Computed values

1. Ca₃La₂Th₄Sb₉ in Immm: r²SCAN cell volume per atom 33.3 A^3/atom
2. Sc₃AsTe₂ in C2/m: r²SCAN E_surf for the lowest-energy termination of the most easily formed face 0.50 J m-2, Φ (lowest-energy face, lowest-energy termination) 3.42 eV